Task: estimate the ωB97M-V/SMD//B3LYP-D4 with no outer waters result for aqueous [VO(NO3)(H2O)4]⁺ (distorted octahedral, doublet, ligand bound by 1 O; ligand, in any protonation state: nitrate).
Answer: Wiberg bond order from V to the ligand's O 0.39, Wiberg bond order from V to oxo 2.16, lowest Wiberg bond order from V to water 0.17 and highest Wiberg bond order from V to water 0.36